* reactant complex of the gas-phase protolysis Rh(EtCp)(cod) + HCl → Rh(cod)Cl + EtCpH, singlet; EtCpH: 1-ethylcyclopentadiene, cod: 1,5-cyclooctadiene: ωB97X-D3(BJ) Rh-C internuclear distance for the bond broken in going from reactants to products 2.19 Å, rhodium-carbon bond order from Mayer analysis for the bond that the reaction breaks 1.84, H-Cl internuclear distance for the bond broken in going from reactants to products 1.30 Å, hydrogen-chlorine bond order from Mayer analysis for the bond that the reaction breaks 0.89, Rh–Cl separation for the bond created by the reaction 3.83 Å, Rh-Cl MBO (bond formed on reaction) 0.04
* transition state of the gas-phase silylation Rh(EtCp)(cod) + SiH4 → Rh(SiH3)(cod) + EtCpH, singlet path, step 1 of 2; EtCpH: 1-ethylcyclopentadiene, cod: 1,5-cyclooctadiene: ωB97X-D3(BJ) Rh-C internuclear distance for the bond broken in going from reactants to products 2.14 Å, rhodium-carbon bond order from Mayer analysis for the bond that the reaction breaks 0.88, H-Si internuclear distance for the bond broken in going from reactants to products 1.52 Å, hydrogen-silicon bond order from Mayer analysis for the bond that the reaction breaks 0.65, Rh–Si separation for the bond created by the reaction 2.75 Å, Rh-Si MBO (bond formed on reaction) 0.33
* gas-phase Cp protonolysis CpRh(CH2=CHCH=CH2) + CH3OH → Rh(CH2CHCHCH2)(CH3O) + CpH: ωB97X-D3(BJ) internuclear separation of the reacting Rh–C bond in the first reactant 2.20 Å, Rh-C Mayer BO (reacting bond, reactant 1) 1.89, q(Rh) (Hirshfeld, reactant 1) 0.34 e, length of the reacting H–O bond in the second reactant 0.96 Å, MBO of the reacting H–O bond in reactant 2 0.98
* the gas-phase protolysis Rh(CH2CHCHCH2)Cp + CH3CH2OH → Rh(CH2CHCHCH2)(CH3CH2O) + CpH: ωB97X-D3(BJ) internuclear separation of the reacting Rh–C bond in the first reactant 2.20 Å, Rh-C Mayer BO (reacting bond, reactant 1) 1.89, q(Rh) (Hirshfeld, reactant 1) 0.34 e, length of the reacting H–O bond in the second reactant 0.96 Å, MBO of the reacting H–O bond in reactant 2 0.98
* gas-phase ligand exchange Rh(EtCp)(chd) + AlCl3 → Rh(chd)Cl + Al(EtCp)Cl2, chd: 1,3-cyclohexadiene: ωB97X-D3(BJ) internuclear separation of the reacting Rh–C bond in the first reactant 2.21 Å, Rh-C Mayer BO (reacting bond, reactant 1) 1.84, q(Rh) (Hirshfeld, reactant 1) 0.33 e, length of the reacting Al–Cl bond in the second reactant 2.07 Å, MBO of the reacting Al–Cl bond in reactant 2 1.27, Hirshfeld atomic charge q(Al) in the second reactant 0.54 e
* reactant complex of the gas-phase protolysis Rh(C2H4)2Cp + CH3C(O)OH → Rh(CH3C(O)O)(C2H4)2 + CpH, singlet state: ωB97X-D3(BJ) Rh-C internuclear distance for the bond broken in going from reactants to products 2.19 Å, rhodium-carbon bond order from Mayer analysis for the bond that the reaction breaks 1.95, H-O internuclear distance for the bond broken in going from reactants to products 0.99 Å, hydrogen-oxygen bond order from Mayer analysis for the bond that the reaction breaks 0.89, Rh–O separation for the bond created by the reaction 3.49 Å, Rh-O MBO (bond formed on reaction) 0.00